formula, case, theory, remark, BDE(0 K) [eV]
splitting of a free TiBr4 molecule into neutral TiBr3 and Br fragments, -, B2GP-PLYP-D3(BJ)//ωB97X-D3(BJ), not checked against measurements, 3.55
splitting of a free Ti(O)H2 molecule into neutral Ti(O)H and H fragments, -, B2GP-PLYP-D3(BJ)//ωB97X-D3(BJ), not checked against measurements, 2.70
the gas-phase dissociation CF3CH2CH3 → CF3CH2 + CH3, "parent molecule: 1,1,1-trifluoropropane", PBE0-D3(BJ)//ωB97X-D3(BJ), not checked against measurements, 3.88
the gas-phase dissociation styrene → Ph + C2H3, -, r2SCAN-D4//ωB97X-D3(BJ), not checked against measurements, 4.59
gas-phase dissociation ZrCl3(OMe) → ZrCl3 + OCH3, -, B2GP-PLYP-D3(BJ)//ωB97X-D3(BJ), not checked against measurements, 5.11
splitting of a free RuHCl3 molecule into neutral RuCl3 and H fragments, -, PBE0-D3(BJ)//ωB97X-D3(BJ), not checked against measurements; a ground state's spin is unsure, 2.22
gas-phase dissociation AuMe(N2) → AuMe + N2, -, CCSD(T)//ωB97X-D3(BJ), not checked against measurements, 0.56
splitting of a free SiH3(CF3) molecule into neutral SiH2(CF3) and H fragments, -, r2SCAN-D4//ωB97X-D3(BJ), not checked against measurements, 3.76